Computed values

amorphous Zr-Hf-O (cation ratio Zr:Hf = 79:21) by r2SCAN+rVV10 (remark: a learned potential made the glass) -> ⟨Z*⟩ of Hf 5.09 e, ⟨Z*⟩ of O -2.56 e, ⟨Z*⟩ of Zr 5.14 e
amorphous Se$_{0.55}$Sb$_{0.25}$Ge$_{0.1}$Te$_{0.1}$ by r2SCAN+rVV10 (remark: a learned potential made the glass) -> ⟨Z*⟩ of Ge 2.54 e, ⟨Z*⟩ of Sb 3.12 e, ⟨Z*⟩ of Se -1.79 e, ⟨Z*⟩ of Te -0.52 e
amorphous Si$_{0.56}$Al$_{0.17}$Ge$_{0.16}$Zr$_{0.11}$O$_{x}$ by r2SCAN+rVV10 (remark: a learned potential made the glass) -> ⟨Z*⟩ of Al 2.76 e, ⟨Z*⟩ of Ge 3.30 e, ⟨Z*⟩ of O -1.74 e, ⟨Z*⟩ of Si 3.32 e, ⟨Z*⟩ of Zr 4.44 e
amorphous In$_{0.91}$Mg$_{0.09}$O$_{x}$ by r2SCAN+rVV10 (remark: a learned potential made the glass) -> ⟨Z*⟩ of In 3.24 e, ⟨Z*⟩ of Mg 2.08 e, ⟨Z*⟩ of O -2.16 e
amorphous Hf54Al46 oxynitride with 50% N by r2SCAN+rVV10 (remark: a learned potential made the glass) -> ⟨Z*⟩ of Al 2.82 e, ⟨Z*⟩ of Hf 4.63 e, ⟨Z*⟩ of N -2.95 e, ⟨Z*⟩ of O -2.44 e
amorphous hafnium silicon zirconium oxynitride (Hf$_{0.47}$Si$_{0.31}$Zr$_{0.22}$O$_{1.15}$N$_{0.567}$) by r2SCAN+rVV10 (remark: a learned potential made the glass) -> ⟨Z*⟩ of Hf 4.89 e, ⟨Z*⟩ of N -2.88 e, ⟨Z*⟩ of O -2.45 e, ⟨Z*⟩ of Si 3.51 e, ⟨Z*⟩ of Zr 4.90 e
amorphous Ta$_{0.84}$Hf$_{0.16}$O$_{x}$ by r2SCAN+rVV10 (remark: a learned potential made the glass) -> ⟨Z*⟩ of Hf 5.30 e, ⟨Z*⟩ of O -2.52 e, ⟨Z*⟩ of Ta 6.23 e
amorphous Pb$_{0.5}$Bi$_{0.3}$Ba$_{0.2}$O$_{x}$ by r2SCAN+rVV10 (remark: a learned potential made the glass) -> ⟨Z*⟩ of Ba 2.78 e, ⟨Z*⟩ of Bi 3.37 e, ⟨Z*⟩ of O -2.48 e, ⟨Z*⟩ of Pb 2.57 e
amorphous Al61Mg17B14Ti8 oxide by r2SCAN+rVV10 (remark: a learned potential made the glass) -> ⟨Z*⟩ of Al 2.79 e, ⟨Z*⟩ of B 2.25 e, ⟨Z*⟩ of Mg 2.05 e, ⟨Z*⟩ of O -1.86 e, ⟨Z*⟩ of Ti 4.01 e
amorphous Sb34As23Se43 by r2SCAN+rVV10 (remark: a learned potential made the glass) -> ⟨Z*⟩ of As 0.12 e, ⟨Z*⟩ of Sb 2.70 e, ⟨Z*⟩ of Se -2.14 e
amorphous aluminum lanthanum oxynitride (Al$_{0.95}$La$_{0.05}$O$_{0.6}$N$_{0.6}$) by r2SCAN+rVV10 (remark: a learned potential made the glass) -> ⟨Z*⟩ of Al 2.65 e, ⟨Z*⟩ of La 4.00 e, ⟨Z*⟩ of N -2.41 e, ⟨Z*⟩ of O -2.11 e
amorphous Se$_{0.55}$Te$_{0.23}$Ge$_{0.22}$ by r2SCAN+rVV10 (remark: a learned potential made the glass) -> ⟨Z*⟩ of Ge 2.46 e, ⟨Z*⟩ of Se -1.15 e, ⟨Z*⟩ of Te 0.42 e
amorphous La$_{0.61}$Si$_{0.2}$Hf$_{0.14}$Ta$_{0.05}$O$_{x}$ by r2SCAN+rVV10 (remark: a learned potential made the glass) -> ⟨Z*⟩ of Hf 4.69 e, ⟨Z*⟩ of La 4.11 e, ⟨Z*⟩ of O -2.37 e, ⟨Z*⟩ of Si 3.19 e, ⟨Z*⟩ of Ta 5.36 e
amorphous As$_{0.5}$Se$_{0.32}$In$_{0.1}$Ge$_{0.08}$ by r2SCAN+rVV10 (remark: a learned potential made the glass) -> ⟨Z*⟩ of As 0.22 e, ⟨Z*⟩ of Ge 2.14 e, ⟨Z*⟩ of In 3.11 e, ⟨Z*⟩ of Se -1.83 e
amorphous Si$_{0.5}$B$_{0.22}$Zn$_{0.18}$Al$_{0.1}$O$_{x}$ by r2SCAN+rVV10 (remark: a learned potential made the glass; the cells have voids) -> ⟨Z*⟩ of Al 2.71 e, ⟨Z*⟩ of B 2.22 e, ⟨Z*⟩ of O -1.63 e, ⟨Z*⟩ of Si 3.18 e, ⟨Z*⟩ of Zn 1.97 e
amorphous Te$_{0.7}$In$_{0.18}$Se$_{0.12}$ by r2SCAN+rVV10 (remark: a learned potential made the glass) -> ⟨Z*⟩ of In 3.09 e, ⟨Z*⟩ of Se -2.37 e, ⟨Z*⟩ of Te -0.39 e